DFT results

When K2PtS2 (potassium platinum sulfide) (space group No. 71) (evaluated at temperature T = 600 K) is calculated with r2SCAN, the median velocity of phonons carrying heat along the worst-conducting direction is 1.4 km s⁻¹ and the median τ of heat-carrying phonons along the direction of lowest κ is 6.0 ps.
When YWN3 (yttrium tungsten nitride) (space group No. 63) (evaluated at temperature T = 300 K) is calculated with r2SCAN, the median velocity of phonons carrying heat along the worst-conducting direction is 2.2 km s⁻¹ and the median τ of heat-carrying phonons along the direction of lowest κ is 21 ps.
We ran r2SCAN on Ca3Cu2O4Cl2 (space group No. 139) (evaluated at temperature T = 300 K) and found that its median velocity of phonons carrying heat along the worst-conducting direction is 1.4 km s⁻¹ and its median τ of heat-carrying phonons along the direction of lowest κ is 2.5 ps.
When Sr2Fe2OSe2F2 (space group No. 139) (evaluated at temperature T = 600 K) is calculated with r2SCAN, the median velocity of phonons carrying heat along the worst-conducting direction is 1.7 km s⁻¹ and the median τ of heat-carrying phonons along the direction of lowest κ is 2.9 ps.
When Ta2Se (tantalum selenide) (space group No. 129) (evaluated at temperature T = 300 K) is calculated with r2SCAN+rVV10, the median vg of heat-carrying phonons along the κ_max direction is 1.5 km s⁻¹ and the median phonon lifetime (heat-carrying modes, κ_max direction) is 14 ps.
We ran r2SCAN+rVV10 on GaCrSe3 (gallium chromium selenide) (space group No. 36) (evaluated at temperature T = 600 K) and found that its median vg of heat-carrying phonons along the κ_max direction is 1.8 km s⁻¹ and its median phonon lifetime (heat-carrying modes, κ_max direction) is 13 ps.
We ran r2SCAN+rVV10 on CsRbCa2Bi2 (space group P4mm) (at 300 K) and found that its median velocity of phonons carrying heat along the worst-conducting direction is 0.86 km s⁻¹ and its median τ of heat-carrying phonons along the direction of lowest κ is 13 ps.
When Sr2CuCrO3S (space group No. 129) (evaluated at temperature T = 300 K) is calculated with r2SCAN, the median velocity of phonons carrying heat along the worst-conducting direction is 3.1 km s⁻¹ and the median τ of heat-carrying phonons along the direction of lowest κ is 22 ps.